Task: estimate the PET-MAD (a learned potential) result for Si hopping along O-Ge(for Si⁴⁺)-O at a Si(110)/SiO2 interface, model D (around 28: Si-O-Si 158° and 135°) at +3.0% strain.
Answer: defect formation energy relative to the atom in c-Si 2.44 eV and energy change ΔE of the diffusion jump -0.750 eV